Formula, Symmetry, System, Theory, Remark, Result
Sr-deficient perovskite SrHfO3 with 1 Sr-site vacancy and 2 Sr-site Nd per 8 f.u., -, "lowest-energy configuration found, zero stress, space group Pm, pseudocubic axes with a ≤ b ≤ c", LDA, not checked against measurements, unit-cell edge length a 4.002 Å; unit cell parameter b 4.021 Å; cell parameter along the c axis 4.036 Å; cell volume per formula unit 64.94 Å³; mean interoctahedral B–X–B bond angle 154.0 deg; greatest deviation of any interaxial angle from 90° 0.7 deg
rhombohedral Bi2Se3, -, point defect Ta_{Bi}, HSE06, a further charge may be stable; this method missed its lab check, q_max (stable charge states) 2 e; lowest stable charge state 0.00 e
"acetone adsorbed on Si(111), with one H on each top Si atom", -, "coverage 0.87 per nm², reacted: C3H7O (with H from the surface, on Si)", HSE06-D3//r2SCAN+rVV10, not checked against measurements; other products may be lower, adsorption energy of the reacted state relative to the gas-phase molecule (negative if exothermic) -1.71 eV
amorphous Al2SiO5, -, "reaction Al-O + H2 → Al-H + H-O of one molecule with one Al-O bond, lowest found in a search over such bonds", r2SCAN+rVV10, this method missed its lab check on reaction energies; a learned potential made the glass; the search is unsure in glasses with a metal; the attacked bond doesn't fully break, "ΔE_rxn (vs. free molecule + empty glass, negative = favourable) 0.26 eV"
dimerized Ge(100)-(2×1) with one terminal Ge-Br bond per dimer atom, -, "etch step (*Ge)2(*GeBr)GeBr + HCl(g) → (*Ge)2GeBrCl + *GeHBr (HCl breaking the Ge-Ge dimer bond), 1.28 nm² supercell", transition-state theory on rev-vdW-DF2//r2SCAN+rVV10, r2SCAN+rVV10 missed its lab check on barriers, "log10 reaction rate (s⁻¹ per free site, from gas, 1 Torr, 25 °C) -22.0; log10 reaction rate (s⁻¹ per free site, from gas, 1 Torr, 250 °C) -11.3; log10 reaction rate (s⁻¹ per free site, from gas, 1 Torr, 600 °C) -5.4; log10(k/s⁻¹) for barrier crossing from the adsorbed state at 25 °C -16.0; log10(k/s⁻¹) for barrier crossing from the adsorbed state at 250 °C -4.3"
"amorphous multicomponent oxide with In, Ga and Zn cations in a mole ratio of 2:1:2", -, "O atom (bonded to 2 In, 1 Ga and 1 Zn; to 1 In, 1 Ga and 1 Zn without the defect; 2.45 Å from the defect) at an O vacancy holding one H (charge -1; as H on metal; the missing O was bonded to 2 In and 1 Ga; nearest metals Ga at 1.6 Å, In at 1.6 Å, In at 2.8 Å, Ga at 3.2 Å and Zn at 3.5 Å)", r2SCAN, "not checked against measurements; a learned potential made the glass; it may ionize in a larger cell; metals trap two of the electrons, and in HSE06 such forms are almost never as stable as charge +1; without the cell's charged background, about 0.2 eV higher per unit of positive charge; with the core hole its sign may differ", initial-state O 1s core-level binding energy shift relative to the O average in the defect-free film 0.10 eV; initial-state chemical shift of the O 1s XPS binding energy from the same atom's defect-free value 0.29 eV
2H-WSe2, P63/mmc, "Nb on W's site next to a vacancy of Se, 2H polytype, at the measured lattice, charge -1, atom: Nb with 5 Se at 2.54 to 2.57 Å and 4 W at 3.11 to 3.27 Å, part of the defect", r2SCAN, -, Nb Bader charge q (ground state) 1.32 e
single oxygen vacancy near the interface between (100)-oriented orthorhombic HfO2 and the amorphous SiO2 beneath it, -, "depth 4.5 Å in o-HfO2 (from interface 2), 3-fold Hf-coordinated site", HSE06, one site in one model; this method missed its lab check, "vertical level for charge +1 → 0 above the VBM of orthorhombic HfO2 5.03 eV; relaxation energy after the vertical transition from charge +1 to 0 0.99 eV; vertical level for charge 0 → +1 above the VBM of orthorhombic HfO2 3.00 eV; relaxation energy after the vertical transition from charge 0 to +1 1.04 eV; mass-weighted atomic displacement on charge capture or emission, ΔQ (+1/0) 3.6 amu^½ Å"
gaseous TeH(OtBu), -, name: (tert-butoxo)hydridotellurium, ωB97M-V//ωB97X-D3(BJ), -, Te 5p contribution to the orbital from which the electron is removed in vertical ionisation 89 %; O 2p contribution to the orbital from which the electron is removed in vertical ionisation 6 %; RMS radius of the orbital vacated by vertical ionization 1.7 Å
amorphous SiO2 capacitor with TiN(001) electrodes and 1.7 excess O atoms per nm², -, "N vacancy (in the electrode's outer plane; nearest its centre are Ti at 2.2 Å, Ti at 2.3 Å and Ti at 2.3 Å) in a stack", PBEsol on r2SCAN geometries, atoms' shifts narrowly missed their lab check; one small model of the interface, "defect-induced Ti 2p core-level binding-energy shift without final-state effects, for an individual atom 2.2 Å from the defect centre -0.22 eV; defect-induced Ti 2p core-level binding energy shift (initial-state approximation, mean of 4 atoms at 2.3 Å from the defect centre) -0.29 eV; initial-state ΔBE(N 1s) due to the defect (single atom, lower ΔBE of 2 site types 2.9 Å from defect center) -0.02 eV; defect-induced N 1s core-level binding energy shift (initial-state approximation, mean of 2 atoms at 2.9 Å from the defect centre, higher-valued of 2 groups there) 0.08 eV; initial-state contribution to the defect-induced N 1s binding-energy shift ΔEB, averaged over 4 atoms 3.0 Å from the defect center (algebraically lower of 2 distinct shifts at that distance) -0.01 eV; defect-induced N 1s BE shift without final-state effects (one atom 3.0 Å from the defect center, higher signed value of the 2 site types there) 0.22 eV"
amorphous SiO2 with 4.1 OH/nm², -, "band of the Si-O stretch of O bonded to Ru and Si (the higher in wavenumber of 2 such; one mode per cell) at the reacting site after the step O-H* + O-Ru(C5H5)* → (O)2Ru* + CpH (earlier: RuCp2 binds at O-H and loses Cp as CpH), 1.5 nm² supercell", PBEsol, "not checked against measurements; one small patch, and a learned potential made the glass; the product may have lower forms", absolute IR intensity A per cell (E-field perpendicular to the surface) 120 km/mol
gas-phase dissociation Co(acac)(C2H4)⁻ → Co(C2H4)⁻ + acac, -, acac: acetylacetonato, ωB97M-V//ωB97X-D3(BJ), not checked against measurements; a ground state's spin is unsure; spin-contaminated, E_diss at 0 K 4.51 eV
beta-Ga2O3, -, "Cl_{O}-Li_{Ga} pair, charge 0, spin 1/2, on the Ga site with 4 O at a mean 1.84 Å and the O site with 3 Ga at a mean 1.91 Å, about C1 symmetry, nucleus: Ga with 4 O at 1.82 to 1.89 Å, 1.89 Å from the atom with the most spin", PBEsol on HSE06 geometries, the isotropic part lacks core polarization, Fermi contact term for ⁶⁹Ga -64.6 MHz; axial hyperfine coupling constant b of ⁶⁹Ga (with A∥ = a + 2b) 1.43 MHz
"aqueous conversion of [Ce(C2H6O7P2)(OH)(H2O)5]⁺ (dodecahedral, singlet, ligand bound by 2 phosphoryl O, protonated at alcohol O and phosphoryl O ×2) to [Ce(C2H5O7P2)(H2O)7]⁺ (tricapped trigonal prismatic, singlet, ligand bound by 2 phosphoryl O, protonated at alcohol O and phosphoryl O)", -, "balanced by liquid water; ligand, in any protonation state: 1-hydroxyethane-1,1-diphosphonate", LC-ωPBE-D3(BJ)/SMD//B3LYP-D4 with no outer waters, not checked against measurements, standard Gibbs free energy change at 25 °C 30.2 kJ mol⁻¹
amorphous-phase Al3O3N, -, "reaction Al-O + H2 → Al-H + H-O of one molecule with one Al-O bond, one site selected as typical, initial bond length 1.84 Å, attacked Al linked to 3 O and 1 N, leaving-group O to 3 Al at 112° and 141° to the bond being broken", r2SCAN+rVV10, this method missed its lab check on reaction energies; a learned potential made the glass; other bonds change too; the search is unsure in glasses with a metal; the molecule falls apart with no barrier, "ΔE_rxn (vs. free molecule + empty glass, negative = favourable) 1.92 eV"
Al3Ti, "I4/mmm, #139", "freestanding (112) thin film (t = 1.83 nm), D022 structure, 8 atomic planes, 300 K, transport direction [11-1]", r2SCAN, "not checked against measurements; magnetic here, unlike the bulk, perhaps spuriously; functionals differ widely on its moments", ballistic Landauer conductance per width 8.27 G₀/nm; specific ballistic conductance Gb/A 0.351 ×10¹⁵ S/m²; conductance per unit cross section relative to bulk in the ballistic limit 0.680; electrical conductivity normalized to the bulk value for the same constant relaxation time 0.432; majority-spin fraction of the ballistic conductance 52 %
anatase TiO2 supercell of 16 formula units with 1 Ga and 1 Sb substituting for Ti, -, "lowest-energy config. found, stress = 0, SG Pm, ideal anatase axes a ≤ b", r2SCAN+rVV10, this method missed its lab check, "soft-mode frequency along the a axis 253 cm⁻¹; wavenumber of the soft transverse optical phonon polarised along b 252 cm⁻¹; soft-mode frequency along the c axis 334 cm⁻¹; relative contribution of the soft mode to the lattice dielectric constant along a 0.56; soft-mode fraction of the ionic dielectric tensor component ε_ion,bb 0.56; relative weight of the soft mode in the phonon part of the permittivity (E ∥ c) 0.39"
gaseous CH2(SiCl3)2, -, name: bis(trichlorosilyl)methane, binary-encounter-Bethe (BEB) theory on G0W0 levels//ωB97X-D3(BJ), not checked against measurements, electron energy at the ionization cross section maximum 69 eV
amorphous In-Zn-O with In:Zn = 1:5, -, "O atom (bonded to 1 In and 3 Zn; 3.62 Å from the defect) at an O vacancy (charge +2; the missing O was bonded to 1 In and 3 Zn; nearest metals Zn at 2.2 Å, In at 2.3 Å, Zn at 2.3 Å, Zn at 2.5 Å and Zn at 3.3 Å)", LAK on r2SCAN geometries, such values missed their lab check; a learned potential made the glass, nuclear quadrupole coupling constant C_Q of ¹⁷O 3.30 MHz
additional lanthanum atom in the amorphous La2Si2O7 matrix, -, "charge state +2, averaged over the lowest-energy site in each cell", r2SCAN, a learned potential made the glass; charge or spin leaves the guest in some cells, atoms-in-molecules (AIM) charge on La 2.09 e; total magnetic moment 1 μB
dissociation of adsorbed H2 into 2 H adatoms on Mo(110) with NH preadsorbed at 12.5 nm⁻², -, 1.12 nm² surface supercell, optB88-vdW//rev-vdW-DF2, not checked against measurements, ΔE_rxn (species adsorbed separately) -0.59 eV
Al(C2H5)Cl2* → AlCl2* + C2H5* on D0₂₃ ZrAl3(110) (Al-terminated), -, -, harmonic transition-state theory on rev-vdW-DF2, this method missed its lab check on barriers; no saddle was found on the path, "log10(k1/s⁻¹), forward step, T = 200 °C 9.4; log10(k1/s⁻¹), forward step, T = 300 °C 10.1; log10(k1/s⁻¹), forward step, T = 400 °C 10.6; log10 of the reverse rate constant in s⁻¹ at 300 °C, per site at unit coverages 11.9; log10 of the probability of reaction per surface impingement from the gas at 300 °C 0.0"
rutile SnO2, P42/mnm, "Cr on Sn's site, charge -1, spin 3/2, about D2h symmetry, nucleus: O with 1 Cr at 2.02 Å and 2 Sn at 2.04 Å, 2.02 Å from the atom with the most spin, mean of 2 alike", HSE06, -, ¹⁷O A-tensor eigenvalue of smallest magnitude 2.29 MHz; principal component of A(¹⁷O) with the second-largest magnitude 4.42 MHz; oxygen-17 hyperfine interaction tensor eigenvalue farthest from zero 5.52 MHz; core-polarization contribution to the ¹⁷O isotropic hyperfine coupling constant -0.14 MHz
AlN, -, "S_{N}-S_{N} pair, -1 charge state, S = 1/2, symmetry close to Cs", HSE06, -, net unpaired spin on all aluminum atoms combined 0.65 electrons; net unpaired spin on all nitrogen atoms combined 0.35 electrons; net unpaired spin on all sulfur atoms combined 0.00 electrons